Computed values

r2SCAN+rVV10 predicts that the reaction Mo(cht)(CO)3 → Mo(cht)(CO)2* + CO (Mo(cht)(CO)3 = tricarbonyl(cycloheptatriene)molybdenum) at a full inhibitor layer of ethanol (bound by EtOH + OH* → C2H5O* + H2O; 5.4 per nm²), less one molecule per cell, on amorphous Al2O3 with 7.2×10¹⁴ OH/cm² (lateral cell area: 1.11 nm²) (remark: not checked against measurements; from a constrained structure, not a true saddle; one patch of a glass that a learned potential made; the slab has a lower form) has a transition-state energy (relative to the separated reactants) of 2.35 eV, an activation barrier (from the adsorbed state) of 3.30 eV and a shift of the transition-state energy by the inhibitor (inhibited less uninhibited surface, each at its best site) of 2.15 eV. harmonic transition-state theory on RPBE//rev-vdW-DF2 predicts that COOH* → CO* + OH* on Al-terminated θ-CuAl2(001) has a log10 of the forward rate constant in s⁻¹ (200 °C) of 6.0, a log10 of the forward rate constant in s⁻¹ (300 °C) of 7.2, a log10 of the forward rate constant in s⁻¹ (400 °C) of 8.0 and a log10 of the backward rate constant in s⁻¹ (300 °C, per site at unit coverages) of 3.6. rev-vdW-DF2 gives the reaction MoO2Br2(g) + 5 SiH3CH3(g) → MoSi2(s) + SiBr2(g) + 2 SiO(g) + 15/2 H2(g) + 5 CH3(g) (remark: this method missed its lab check, putting depositions too far uphill) an electronic reaction energy of 12.29 eV, a reaction free energy with each gas at 1 bar (200 °C) of 5.62 eV, a reaction free energy with each gas at 1 bar (300 °C) of 4.41 eV and a reaction free energy with each gas at 1 bar (400 °C) of 3.20 eV. RPBE//r2SCAN+rVV10 predicts that the reaction Ge2H6(g) → GeH3* + GeH3* (dissociative adsorption; the two halves go to facing atoms of two dimer rows) at whichever two nearby dimer atoms give the lowest path (bare Si and bare Si) on clean Si(001)-2×1, strained by −3.0% in its plane (2.22 nm² cell) (remark: not checked against measurements; a state with two lone dangling bonds may have a lower, spin-polarized form) has a reaction energy (from the separated reactants to the product) of -0.97 eV. r2SCAN+rVV10 gives the reaction [C4H9S]* + Ru(EtCp)2 → EtCp* + [C4H9S]Ru(EtCp) (Ru(EtCp)2 = bis(ethylcyclopentadienyl)ruthenium) at a full inhibitor layer of butanethiol (bound by BuSH + OH* → C4H9S* + H2O; 2.7 per nm²) on amorphous TiO2 with 4.1×10¹⁴ OH/cm² (lateral cell area: 1.46 nm²) (remark: not checked against measurements; one patch of a glass that a learned potential made; the separated products may be too high) a reaction energy (from the separated reactants to the separated products) of 1.64 eV. r2SCAN with HSE06 band edges predicts that an interstitial B atom in MgO (chemical potentials referenced to the elemental phases) (remark: a lower state may be missing; an unsure finite-size correction; not checked against measurements) has a formation energy with Fermi level in mid gap of 4.25 eV and a most stable charge with Fermi level in mid gap of 3 e. DD-RSH-CAM predicts that substitutional Sc on the Al site in AlAs has an only stable charge of 0.00 e. rev-vdW-DF2//r2SCAN+rVV10 gives the reaction [C4H9N]H* + RuO4 → [C4H9N]ORuO2(OH)* at a full inhibitor layer of butylamine (bound by BuNH2 → C4H10N* + ½ H2; 6.1 per nm²) on bare (111) face of copper (lateral cell area: 1.48 nm²) (remark: not checked against measurements) a reaction energy (from the separated reactants to the adsorbed products) of -0.88 eV. r2SCAN+rVV10 predicts that a rearranged model of OH-containing a-SiO2 with HF adsorbed at an areal density of 5.5 nm⁻² (lateral cell area of 1.45 nm²) (remark: a rebuilt layer, which a real surface needn't reach; from a provisional projection; one patch of a glass that a learned potential made) has a mean ICOHP of the intact back bonds to Si before the modification (surface O bonded to 1 H of the added atoms) of -8.93 eV and a mean ICOHP of the intact back bonds to Si after the modification (surface O bonded to 1 H of the added atoms) of -9.26 eV. r2SCAN+rVV10//rev-vdW-DF2 predicts that CCCC_ad → 2 C2_ad on Al/Ni-terminated NiAl(110) (remark: not checked against measurements) has a reaction energy (each species adsorbed separately) of -0.77 eV. DFT-PBEsol gives interstitial O in a stack of amorphous Al2O3 between TaN(001) electrodes (1.9 Å from the electrode's outer plane at interface 1, 8.0×10¹³ per cm²) (remark: one site in one model) a number of Bader electrons that the electrode gains from the defect of -1.14 and a Bader charge of the O atom of -1.51 e. scalar-relativistic Hartree-Fock predicts that the Al–Hg pair (neutral atoms, isolated) (pair energy minus the sum of the isolated-atom energies, lowest state found) (remark: not checked against measurements) has an interaction energy (0.6 Å apart) of 856.5 eV, an interaction energy (0.7 Å apart) of 512.8 eV, an interaction energy (0.8 Å apart) of 322.7 eV, an interaction energy (0.9 Å apart) of 206.9 eV, an interaction energy (1 Å apart) of 132.0 eV and an interaction energy (1.1 Å apart) of 84.74 eV. rev-vdW-DF2 predicts that Co(0001) with adsorbed cyclo-CH(O)CHCHCHCH (remark: this method missed its lab check) has a formation energy (against H2O(g), CH4(g) and H2(g)) of 5.05 eV. optB88-vdW//rev-vdW-DF2 predicts that the reaction Mo(PhEt)2* + O* → Mo(PhEt)* + cyclo[C(CH2CH3)(O)CHCHCHCHCH]* on Mo(110) precovered with 4.6 O per nm² (1.75 nm² cell, PhEt: ethylbenzene) (remark: the same calculation in rev-vdW-DF2 missed its lab check on clean surfaces' barriers; only an estimate, as no saddle converged) has an activation barrier from the separately adsorbed reactants of 1.29 eV. optB86b-vdW on r2SCAN geometries gives Ru migration by the vacancy mechanism in ZrC (Fm-3m) (on C's site, paired with a vacancy of C, rich limits set by the pure elements or spontaneous vacancies, ignoring other compounds) (remark: the same calculation in r2SCAN missed its lab check; diffusion in real samples may be far faster) an activation energy of diffusion with equilibrium vacancies (Zr-rich) of 1.75 eV and an activation energy of diffusion with equilibrium vacancies (C-rich) of 2.94 eV. DFT-PBEsol predicts that interstitial F at the 1/2⟨110⟩ 60° dislocation in Ir (Fm-3m) (Burgers vector 1/2⟨110⟩, line along ⟨110⟩, glide plane (111), one defect per 8.1 Å of line) has a distance from F to its nearest atom (at the core) of 2 Å, a Löwdin charge of F (at the core) of -0.47 e, a distance of its best site from the core's centre of 5.5 Å and an excess Voronoi volume of its best site in the clean core of 5.2 %. LAK on r2SCAN geometries predicts that an In atom (bonded to 5 O; to 6 O without the defect; 3.16 Å from the defect) at an O vacancy holding two H (charge +2; as one H on metal and a hydroxyl; the missing O was bonded to 1 In and 3 Ga; nearest metals Ga at 1.9 Å, Ga at 2.2 Å, Ga at 2.3 Å, In at 2.5 Å and Ga at 3.6 Å) in amorphous InGaO_x (In/Ga = 1/5) (remark: such values missed their lab check, which had only other elements; a learned potential made the glass) has a quadrupole coupling C_Q of ¹¹⁵In of 312 MHz. r2SCAN on r2SCAN+rVV10 geometries predicts that a t-ZrO2 (110) slab in vacuum (P42/nmc, 2 cation layers) (indexed with a = 3.6 Å, b = 3.6 Å, c = 5.2 Å, slab cell relaxed in plane at fixed symmetry, per-area values normalized to the as-cut area, no adsorbates) (remark: not checked against measurements; the film left that phase as it relaxed, and what it became depends on the search) has an excess energy per surface area (mean of both faces, relative to the crystal) of 2.260 J/m², an energy relative to the bulk monoclinic (P21/c) phase of 1945.7 meV per cation and a magnitude of the difference between its faces' vacuum levels of 0.00 eV. DFT-HSE06 predicts that an interstitial Ta atom in rutile GeO2 (remark: a lower state may be missing; spin-orbit coupling matters here, and is left out; less sure for a partly filled d or f shell; the host's gap may be too narrow; this method missed its lab check) has a transition level above valence band (+3/+1) of 3.39 eV and a transition level below conduction band (+3/+1) of 0.41 eV. HSE06 on r2SCAN geometries predicts that an O atom (bonded to 1 In and 3 Zn at 1.91 to 2.29 Å) in amorphous multicomponent oxide with In, Ga and Zn cations in a mole ratio of 5:1:6 (non-defective cell, melt-quench realization 2) (remark: such values missed their lab check; a learned potential made the glass) has a quadrupole coupling C_Q of ¹⁷O of 3.71 MHz. r2SCAN-D4//ωB97X-D3(BJ) predicts that the gas-phase dissociative electron attachment e⁻ + NEtMe2 → (CH3)2NCHCH3⁻ + H (parent molecule: ethyldimethylamine) (remark: not checked against measurements) has a thermochemical threshold energy at 0 K of 4.07 eV. HSE06 on r2SCAN geometries gives an O atom (bonded to 1 In and 3 Zn; to 1 In and 2 Zn without the defect; 3.33 Å from the defect) at interstitial H (charge -1; as a hydroxyl; nearest metals Zn at 2.3 Å, Zn at 2.3 Å, Zn at 2.4 Å, Zn at 2.5 Å and Zn at 2.7 Å) in amorphous InZnO_x (In/Zn = 1/3) (remark: such values missed their lab check; a learned potential made the glass; it may ionize in a larger cell; metals trap two of the electrons, and in HSE06 such forms are almost never as stable as charge +1; includes a lasting rearrangement of the glass) a quadrupole coupling C_Q of ¹⁷O of -3.29 MHz. DD-RSH-CAM predicts that substitutional Fe on the Ge site in cristobalite-like GeSe2 (No. 122) (remark: this method missed its lab check on levels) has an emission width at 300 K (hole capture at charge -2) of 0.28 eV. DFT-HSE06 predicts that (O2)_i in amorphous In–Ga–Zn–O (In:Ga:Zn = 4:1:1) (site: beside a void, species at charge 0: triplet O2, metal bonds: In at 2.49 Å for one O and none for the other, Fermi level: CBM, reference: O2 gas) (remark: a learned potential made the glass; not checked against measurements, and a related check on crystals missed; without dispersion; one site in one model) has a formation energy (charge 0) of 1.50 eV and a formation energy (charge -2) of 0.28 eV.